DFT results

Calculations on the B–B complex (B_Ga–B_Ga) in gallium(III) nitride (charge +1, C1 symmetry, atom: the defect's B with the shorter distance to its nearest N, with 3 N as neighbours) with r2SCAN (remark: further local modes may be missing) yield an on-site force constant along the stiffest axis (all other atoms fixed) of 27.1 eV/Å², a middle eigenvalue of the on-site force-constant matrix with all other atoms held fixed of 26.3 eV/Å² and a self-force constant along the softest principal axis with the rest of the lattice frozen of 17.0 eV/Å².
With r2SCAN, we obtain for the Mg–vacancy complex (Mg_Si–V_C) in 4H-silicon carbide (4H polytype, charge 0, Cs symmetry, atom: the defect's Mg, with 3 C as neighbours) an on-site force constant along the stiffest axis (all other atoms fixed) of 14.2 eV/Å², a middle eigenvalue of the on-site force-constant matrix with all other atoms held fixed of 12.6 eV/Å² and a self-force constant along the softest principal axis with the rest of the lattice frozen of 6.31 eV/Å².